DFT results

* Σ13(510) symmetric tilt grain boundary with a [001] tilt axis in bcc Mo: r²SCAN (remark: this method missed its lab check) excess energy of the grain boundary per unit area 1.951 J/m2, excess volume per unit area 0.22 Å
* RhH(PF₃)₄(ads) → RhH(PF₃)₃(ads) + PF₃(ads) on Rh(111): r2SCAN+rVV10//rev-vdW-DF2 (remark: the same calculation in rev-vdW-DF2 missed its lab check; an adsorbed state has a lower form, perhaps behind a barrier; no saddle was found on the path; the slab's lower magnetic state isn't used) proposed-path barrier height above the adsorbed initial state 0.00 eV